r2SCAN predicts that LaMn2P4Ru2Y (space group C222) has a formation energy of -0.96 eV/atom.
PET-OMat-S (machine-learned potential) gives InSc2Zr (space group Pmmm) a formation energy of -0.21 eV/atom.
PET-OMat-S (machine-learned potential) gives AsCu2GaSe4 (space group I-42m) a formation energy of -0.23 eV/atom.
LAK predicts that MoP2V (space group P-3m1) has a formation energy of -0.70 eV/atom.
RPA@r2SCAN gives LiN3 (space group R-3m) a formation energy of 0.01 eV/atom. In the lab, LiN3 (C2/m) shows a formation enthalpy of 2.6 kcal/mol (298 K).
SOGGA predicts that Mo2O6TiV (space group R3) (remark: doubtful: it includes the strain energy of another functional's geometry) has a formation energy of -2.05 eV/atom.
SevenNet-0 (machine-learned potential) predicts that In6Pd (space group P4/mmm) has a formation energy of -0.17 eV/atom.
PET-MAD-S 1.6+D3(BJ) (machine-learned potential) predicts that Ga4InSb5 (space group Imm2) has a formation energy of -0.21 eV/atom.
HSE06 predicts that GeNiPtSi (space group Pmn21) has a formation energy of -0.56 eV/atom.
RPA@r2SCAN predicts that cobalt aluminide (CoAl) (space group P4/mmm) has a formation energy of -0.51 eV/atom. As measured, CoAl (B2, Pm-3m) has a formation enthalpy of -108.4 kJ/mol, or -0.5616 eV/atom.
MACE-MPA-0 (machine-learned potential) gives AuBTi (space group P-3m1) a formation energy of -0.65 eV/atom.
PET-OMAD-S (machine-learned potential) predicts that L12 AlCu3 (space group Pm-3m) has a formation energy of -0.19 eV/atom. In the lab, AlCu3 (phase not stated) shows a formation enthalpy of -16.8 kcal/mol, or -0.182 eV/atom (298 K).
BEEF-vdW predicts that CaZn2Al2 (space group P4/nmm) has a formation energy of -0.24 eV/atom.
SevenNet-0 (machine-learned potential) predicts that Au2PdZn2 (space group R-3m) has a formation energy of -0.33 eV/atom.
r2SCAN predicts that GaGe2Nb4Sb4Si (space group I-42m) has a formation energy of -0.40 eV/atom.
r2SCAN+SOC gives Al3As4B2N (space group R3m) (remark: doubtful: it includes the strain energy of another functional's geometry) a formation energy of -0.27 eV/atom.